Computed values

PBEsol on HSE06 geometries run on ferroelectric orthorhombic HfO₂, Ta–Al defect pair (Ta_Hf–Al_Hf), charge -1, spin 1/2, about C1 symmetry, nucleus: Hf with 7 O at 2.08 to 2.26 Å, 3.36 Å from the atom with the most spin (remark: the electron may be partly the host's own) finished: net spin on the atom (in its Voronoi cell) = 0.013 electrons
PBEsol on HSE06 geometries run on zinc-blende SiC, B–Al defect pair (B_C–Al_Si), 3C polytype, charge -1, spin 1/2, about C3v symmetry, nucleus: Si with 3 C at 1.89 to 1.91 Å and 1 B at 1.91 Å, 1.91 Å from the atom with the most spin, mean of 3 alike finished: net spin on the atom (in its Voronoi cell) = 0.019 electrons